Calculated properties

* HfAuGa (P-62m): optB88-vdW formation energy from the elements -0.45 eV/atom
* α-PbO: HSE06 calculated E_gap 1.90 eV [experimental value: band gap 1.9 eV (tetragonal, indirect)]
* C6H14O5 (#5), at p = 3 GPa: CHGNet 0.3.0+D3(BJ) (machine-learned potential) average volume per atom 6.6 Å³ per atom
* Ba2CuAg3O4 (C2/m), +2.4% biaxial strain in the (001) plane: r2SCAN cell parameter a 12.20 Å, length of lattice vector b 6.070 Å, c-axis lattice parameter 5.705 Å, theoretical density 6.530 g/cm3, average nearest-neighbor distance ⟨d_NN⟩ 2.111 Å, distance from barium to the closest atom in its first coordination shell 2.588 Å
* Pb2Cd2SnSe5 (#2), at p = 2 GPa: r2SCAN electron effective mass 0.32 m_e
* VNbO4 (P21/m): LDA (remark: doubtful: it includes the strain energy of another functional's geometry) formation energy from the elements -2.67 eV/atom
* Co2TaSi2 (I4/mmm), +2.4% biaxial strain in the (100) plane: SG4 average volume per atom 12.7 Å³ per atom
* Ag3AsS4 (#31), +1% (100) biaxial strain: r2SCAN electron effective mass 0.17 m_e
* Li7Nb12N24 (P-1): SG4 average volume per atom 11.8 Å³ per atom
* La6P2SbAs3 (#8): HSE06 calculated E_gap 0.00 eV
* ZrNi7 (#187): HSE06 (remark: doubtful: the cell isn't fully relaxed) formation energy from the elements -0.12 eV/atom
* CaFeIrGe2 (#119), +1.5% (100) biaxial strain: HISS calculated E_gap 0.00 eV